Simulation summary

At the r²SCAN+D3(BJ) level, C8H12 (C2/c) (at 2 GPa) shows a maximum first-shell bond length around carbon of 1.528 Å and a volume change of -12.30 %.

At the PBEsol+SOC level, tetragonal Ti<sub>2</sub>In<sub>3</sub> (No. 83) shows an average DOS within approximately ±0.2 eV of the Fermi level of 0.669 states/eV per atom.

At the TM level, tetragonal MnFeS<sub>2</sub> (No. 115) (-1% biaxial strain in the (001) plane) (remark: not the ground state; doubtful) shows a magnetic moment of 0.25 Bohr magnetons per atom.

According to MACE-MPA-0 (machine-learned potential), tetragonal Ta<sub>7</sub>Ni (No. 139) has a volume per atom of 17.2 Å³ per atom.

At the GGA-PBEsol level, cubic TaPtSi (No. 216) (remark: without LO-TO splitting) shows a highest Γ-point phonon frequency of 246 cm⁻¹.

According to PET-OMAD-S (machine-learned potential), orthorhombic Mg<sub>2</sub>Ge<sub>3</sub> (No. 58) has a formation enthalpy of 0.01 eV per atom.

According to GGA-PBEsol, monoclinic Ca<sub>2</sub>BiNbO<sub>6</sub> (No. 12) has an average electron effective mass of 0.47 m₀.

According to vdW-DF2, tetragonal Pd<sub>12</sub>In<sub>3</sub>Sn (No. 123) (remark: doubtful: it includes the strain energy of another functional's geometry) has a formation enthalpy of -0.22 eV per atom.

At the TASK level, tetragonal BaCu<sub>2</sub>O<sub>2</sub> (No. 141) (+2% uniaxial strain along [001]) shows a theoretical direct band gap of 2.342 eV.

According to GGA-PBEsol, monoclinic La<sub>2</sub>Ni<sub>4</sub>Sb<sub>2</sub>CN (No. 12) has an average DOS within approximately ±0.2 eV of the Fermi level of 0.747 states/eV per atom.

According to GGA-PBEsol, tetragonal Cs<sub>3</sub>NbO<sub>4</sub> (No. 121) has a theoretical band-gap energy of 3.22 eV.

At the vdW-DF-C09 level, trigonal V<sub>2</sub>IrNi<sub>2</sub>Si<sub>4</sub> (No. 156) (+1% uniaxial strain along [0001]) shows a theoretical band-gap energy of 0.00 eV.

According to r²SCAN, tetragonal Li<sub>3</sub>GaTe<sub>4</sub> (No. 121) has a D<sub>calc</sub> of 4.262 g/cc, an average nearest-neighbor distance of 2.663 Å, an a-axis length of 5.671 Å and a c of 14.56 Å.

At the GGA-PBEsol level, trigonal ZnRhF<sub>6</sub> (No. 147) shows a theoretical band-gap energy of 0.00 eV.

According to GGA-PBEsol, L10 MnGa (P4/mmm) (remark: not the ground state) has a volume per atom of 12.7 Å³ per atom.

At the r²SCAN level, tetragonal V<sub>8</sub>Ta (No. 139) (+1.5% biaxial strain in the (001) plane, other dimensions held) shows an average DOS within approximately ±0.2 eV of the Fermi level of 1.588 states/eV per atom and a mean in-plane normal stress in the tension-positive convention of 5.995 GPa.

At the r²SCAN level, Ni3AgCu2Al2 (Pmmm) (on the lattice of Pt3AgCu2Al2) shows an elastic-constant Debye temperature T<sub>D</sub> of 319.8 K.

According to optPBE-vdW, monoclinic ordered Hf<sub>0.5</sub>Zr<sub>0.5</sub>Se<sub>0.5</sub>Te<sub>2.5</sub> (No. 6) has a formation enthalpy of -0.72 eV per atom.

According to MEAM (force field), tetragonal V<sub>2</sub>Pd<sub>3</sub> (No. 139) (-1.5% uniaxial strain along [110]) has a volume per atom of 14.4 Å³ per atom.

According to r²SCAN+rVV10, monoclinic C<sub>6</sub>H<sub>8</sub>N<sub>2</sub>O<sub>2</sub> (No. 14) has a theoretical band-gap energy of 2.34 eV.

According to HSE, monoclinic Ge<sub>2</sub>S<sub>5</sub> (No. 12) has a volume per atom of 24.8 Å³ per atom.

At the DFT-LDA level, PtSn2V2S10 (P-3m1) (remark: doubtful: it includes the strain energy of another functional's geometry) shows a formation enthalpy of -0.63 eV per atom.

At the PET-OMAD-S (machine-learned potential) level, rhombohedral WTa<sub>2</sub>Mo<sub>2</sub>C<sub>5</sub> (No. 160) shows a formation enthalpy of -0.20 eV per atom.

According to r²SCAN, cubic DyAuPd<sub>4</sub> (No. 216) has an average DOS within approximately ±0.2 eV of the Fermi level of 1.728 states/eV per atom, a spin polarisation near the Fermi level of -67.46 % and a highest spin magnetic moment among all atomic sites of 4.903 Bohr magnetons.